crystal	functional	remark	activation energy from the adsorbed reactant [eV]
the reaction cyclo[C(O)CCH2CHCHCCHCH]* → cyclo[C(O)CCHCHCHCCHCH]* + H* on Rh(100)	rev-vdW-DF2	this method missed its lab check	0.79